Simulation summary

HSE run on HfO₈Ti₂W in #65 finished: largest spin moment on one atom = 0.599 μB